* Al3PAs2 (I-4m2): MACE-MPA-0 (machine-learned potential) formation energy from the elements -0.53 eV/atom
* LiTaF3 (No. 194): AM05 (remark: doubtful: it includes the strain energy of another functional's geometry) formation energy from the elements -1.83 eV/atom
* ZnAl2O4 spinel: LDA formation energy from the elements -3.05 eV/atom; vs experimental value: formation enthalpy = -2067 kJ/mol (cubic)
* ordered MgS0.8Te0.2 (No. 87): PBEsol formation energy from the elements -1.31 eV/atom
* Al4TiC4 (No. 164): rev-vdW-DF2 (remark: doubtful: it includes the strain energy of another functional's geometry) formation energy from the elements -0.29 eV/atom
* HfW2TaSi4 (No. 6): rSCAN (remark: doubtful: it includes the strain energy of another functional's geometry) formation energy from the elements -0.26 eV/atom
* MgZnO2 (P3m1), P3m1 order with 17% unlike pairs: vdW-DF-C09 (remark: doubtful: it includes the strain energy of another functional's geometry) formation energy from the elements -2.24 eV/atom
* Ta3Ru3Ge2Si (P-6): MACE-MPA-0 (machine-learned potential) formation energy from the elements -0.45 eV/atom
* Au2ZnO4 (I41/amd): PBEsol formation energy from the elements -0.45 eV/atom
* ordered Sr0.5Ca0.5O (No. 166): LDA (remark: doubtful: it includes the strain energy of another functional's geometry) formation energy from the elements -3.21 eV/atom
* MoReS4 (No. 187): PBE+D3(BJ) formation energy from the elements -0.69 eV/atom
* stishovite (SiO2) (No. 136): LDA (remark: doubtful: it includes the strain energy of another functional's geometry) formation energy from the elements -3.16 eV/atom; vs experimental value: formation enthalpy = -874.4 kJ/mol (stishovite, 298 K)
* Ir3Pb (No. 221): MS2 (remark: doubtful: it includes the strain energy of another functional's geometry) formation energy from the elements 0.46 eV/atom
* Rb3LiV2O7 (No. 20): PBE+U formation energy from the elements -2.40 eV/atom
* inverse Heusler Cr2CoAl: MACE-MPA-0 (machine-learned potential) formation energy from the elements -0.12 eV/atom
* ZrMoN2 (No. 156): AM05 formation energy from the elements -1.12 eV/atom